orthorhombic EuMgGe in Pnma, #62; r2SCAN meta-GGA; net spin moment 2.33 μB/atom
orthorhombic ScTeCl in Pmmn, #59; r²SCAN+rVV10; net spin moment 0.00 μB/atom
LiPF6 in R-3; GGA-PBE; net spin moment 0.00 μB/atom
orthorhombic Li2CoS2 in I2_12_12_1, #24; GGA-PBEsol; net spin moment 0.00 μB/atom
Cu2ZnSiSe4 in I-4; HSE06 hybrid DFT; net spin moment 0.00 μB/atom
orthorhombic chromic fluoride in Imma, #74; HSE06 hybrid DFT; net spin moment 0.00 μB/atom
Mg(CN)2 in P-43m; GGA-PBE; net spin moment 0.00 μB/atom
tetragonal VCr4GeB2 in I4/mcm, #140; r2SCAN meta-GGA; net spin moment 0.41 μB/atom
tetragonal Cs2PdBr4F2 in I4/mmm, #139; r²SCAN+rVV10; net spin moment 0.00 μB/atom
monoclinic lutetium orthoborate in Cm, #8; GGA-PBE; net spin moment 0.00 μB/atom
orthorhombic vanadium(III) oxyfluoride in Pmn2_1, #31; GGA-PBE; net spin moment 0.67 μB/atom
monoclinic LiCo2O4 in P2/m, #10; r²SCAN+U+rVV10; net spin moment 0.00 μB/atom
rhombohedral NiScO3 in R3, #146; r²SCAN+U; net spin moment 0.20 μB/atom
rhombohedral Gd3Pd2P4 in R-3m, #166; r2SCAN meta-GGA; net spin moment 0.00 μB/atom
triclinic Ca2MnMoO6 in P-1, #2; r²SCAN+U (remark: the magnetic order is undecided); net spin moment 0.00 μB/atom
trigonal NiV2Br6 in P-31m, #162; r2SCAN meta-GGA (remark: the magnetic order is undecided); net spin moment 0.44 μB/atom
tetragonal Li2MgZnP2 in I-42d, #122; r²SCANh; net spin moment 0.00 μB/atom
tetragonal RbV2HSe2 in P4/mmm, #123; r2SCAN meta-GGA; net spin moment 0.00 μB/atom
MgSO4 in Pnma; r2SCAN meta-GGA; net spin moment 0.00 μB/atom
monoclinic Li2MgNi4O8 in C2/m, #12; r2SCAN meta-GGA (remark: the magnetic order is undecided); net spin moment 0.27 μB/atom
monoclinic potassium dicyanamide in Cm, #8; r²SCAN+rVV10; net spin moment 0.00 μB/atom
Ca2MnTiO6 in P21/c; GGA-PBE; net spin moment 0.00 μB/atom
monoclinic ThTi2N4 in P2/c, #13; r2SCAN meta-GGA; net spin moment 0.00 μB/atom
MnNi3Sb2 in R-3m; r²SCAN+rVV10; net spin moment 0.68 μB/atom
orthorhombic PdSi2Se5 in Amm2, #38; optB86b-vdW; net spin moment 0.00 μB/atom
(SCl3)(BrCl4) in Cm; r²SCAN+D4; net spin moment 0.00 μB/atom
CsRbHfF6 in Cc; r2SCAN meta-GGA; net spin moment 0.00 μB/atom
tetragonal CsZn4AsP2 in P4/mmm, #123; r2SCAN meta-GGA; net spin moment 0.00 μB/atom
RbTiF3 in Pm-3m; r2SCAN meta-GGA; net spin moment 0.00 μB/atom
triclinic Na4Bi2HgO8 in P-1, #2; r2SCAN meta-GGA; net spin moment 0.00 μB/atom
tetragonal RhIrBeAl in I4/mmm, #139; r2SCAN meta-GGA; net spin moment 0.00 μB/atom
skutterudite CaFe4P12; r2SCAN meta-GGA; net spin moment 0.10 μB/atom